DFT results

GGA-PBE run on Mg₂Zn₂Si₄P₃N₅ (space group P1) finished: volume per atom = 13.9 Å3/atom
HSE run on 2H-CuInO2 (space group P63/mmc) finished: computed minimum vertical band gap = 2.650 eV
revTPSS run on SnHg₄SeTe₄ (space group R3m) finished: density of states within about 0.2 eV of the Fermi energy = 0.366 states/eV per atom
GGA-PBE run on tetragonal PbTiO₃ (space group P4mm), ε_[001] = -0.75%, uniaxial finished: strain energy E_s = 0.155 meV/atom, σ (uniaxial, tension positive) = -0.205 GPa
GGA-PBEsol run on SiO₂ (space group P6₄22), -2.4% (0001) biaxial strain, out-of-plane dimension fixed finished: strain energy E_s = 14.56 meV/atom, mean in-plane normal stress in the tension-positive convention = -7.008 GPa
GGA-PBEsol run on Fe₂PdNiB₂ (space group Cm) finished: magnetic moment = 0.72 μB/atom
WC run on HfTiO₄ (space group P-4m2) finished: computed bandgap = 2.35 eV; vs experiment: HfTiO4 (orthorhombic, Pbcn): optical gap 3.42 eV (nanostructure, nanocrystalline sputtered film, allowed indirect transition, optical transmission)
GGA-PBEsol run on InBP2 (space group P3m1) finished: unit cell dimension a = 3.601 Å, c = 6.316 Å, calculated density = 4.392 g/cm3, avg. NN distance r_NN = 2.124 Å